Q: What does DFT (r2SCAN) give for an In atom (bonded to 6 O; to 5 O without the defect; 3.33 Å from the defect) at an O vacancy holding one H (charge -1; as H on metal; the missing O was bonded to 1 Ga and 2 Zn; nearest metals Zn at 1.6 Å, Ga at 1.6 Å, Zn at 2.2 Å, Zn at 2.6 Å and In at 3.3 Å) in amorphous mixed oxide of indium, gallium and zinc in the atomic proportions 2:1:1 (remark: such values missed their lab check, which had only other elements; a learned potential made the glass; the structure isn't a minimum in HSE06; it may ionize in a larger cell; metals trap two of the electrons, and in HSE06 such forms are almost never as stable as charge +1; the sign means little, as η is near 1)?
A: The C_Q(¹¹⁵In) is -171 MHz and the asymmetry η<sub>Q</sub> of the quadrupole coupling tensor is 0.94.

Q: What does LAK on r2SCAN geometries give for an In atom (neighbours O at 2.03, 2.04, 2.10, 2.22 and 2.53 Å; nearest metal Zn at 3.04 Å; 2.27 Å from the defect) at an O vacancy (charge +2; the missing O was bonded to 2 In and 2 Zn; nearest metals Zn at 1.8 Å, In at 2.3 Å, Zn at 2.9 Å, In at 2.9 Å and Zn at 3.2 Å) in amorphous mixed oxide of indium, gallium and zinc in the atomic proportions 2:1:2 (remark: such values missed their lab check, which had only other elements; a learned potential made the glass)?
A: The C_Q(¹¹⁵In) is -374 MHz and the asymmetry η<sub>Q</sub> of the quadrupole coupling tensor is 0.54.